First-principles data

Formula, Space group, Case, Theory, Remark, Result
WTaBC (010) surface, Cmcm, -, r2SCAN, "on (010), with the saddle 0.35 eV below the gas", r2SCAN H₂O(g) dissociative chemisorption barrier 0.00 eV
Ti2GeSi3, Pmma, (001) surface, r2SCAN, "on (001), O next to Ge, H to Ge and Ti", r2SCAN H₂O(g) dissociative chemisorption barrier 0.87 eV; r²SCAN barrier height ΔE‡ for dissociating adsorbed H₂O 1.12 eV; transition-state (TS) energy for H₂O splitting at the r2SCAN level 0.87 eV
Zr₉Pb₄N₆ (0001) surface, R-3m, -, r2SCAN, "on (0001), next to Pb", "r2SCAN H₂O(g) dissociative chemisorption barrier 1.87 eV; r²SCAN barrier height ΔE‡ for dissociating adsorbed H₂O 1.97 eV; transition-state (TS) energy for H₂O splitting at the r2SCAN level 1.87 eV; E_FS(H₂O dissociation, adjacent fragments, r²SCAN) 1.56 eV"
ScNiB3, R-3m, (0001) surface, r2SCAN, "on (0001), next to Ni", "r2SCAN H₂O(g) dissociative chemisorption barrier 0.94 eV; r²SCAN barrier height ΔE‡ for dissociating adsorbed H₂O 1.34 eV; transition-state (TS) energy for H₂O splitting at the r2SCAN level 0.94 eV; E_FS(H₂O dissociation, adjacent fragments, r²SCAN) 0.27 eV"
BeBi₁₂CaTe₂₁ (0001) surface, R3, -, r2SCAN, "on the first side of (0001), O next to Be, H to Te", "r2SCAN H₂O(g) dissociative chemisorption barrier 0.50 eV; r²SCAN barrier height ΔE‡ for dissociating adsorbed H₂O 0.96 eV; transition-state (TS) energy for H₂O splitting at the r2SCAN level 0.5 eV; E_FS(H₂O dissociation, adjacent fragments, r²SCAN) 0.03 eV"
alpha-VSr₂O₄ (001) surface, I4/mmm, -, r2SCAN, "on (001), with the saddle 0.78 eV below the gas", r2SCAN H₂O(g) dissociative chemisorption barrier 0.00 eV
hexagonal pentatitanium trisilicide (0001) surface, -, -, r2SCAN, "on the Ti side of (0001), with the saddle 0.77 eV below the gas", r2SCAN H₂O(g) dissociative chemisorption barrier 0.00 eV
TiHf₂C₂ (010) surface, C2/m, -, r2SCAN, "on (010), with the saddle 0.72 eV below the gas", r2SCAN H₂O(g) dissociative chemisorption barrier 0.00 eV
A-lanthanum oxide (01-11) surface, -, -, r2SCAN, "on (01−11), with the saddle 0.72 eV below the gas", r2SCAN H₂O(g) dissociative chemisorption barrier 0.00 eV
TaNi6Te2, Cmmm, (010) surface, r2SCAN, "on (010), next to Ni", "r2SCAN H₂O(g) dissociative chemisorption barrier 1.24 eV; r²SCAN barrier height ΔE‡ for dissociating adsorbed H₂O 1.62 eV; transition-state (TS) energy for H₂O splitting at the r2SCAN level 1.24 eV; E_FS(H₂O dissociation, adjacent fragments, r²SCAN) 1.14 eV"
AgCuPtPdNa₂ (001) surface, Cm, -, r2SCAN, "on the second side of (001), with the saddle 0.19 eV below the gas", r2SCAN H₂O(g) dissociative chemisorption barrier 0.00 eV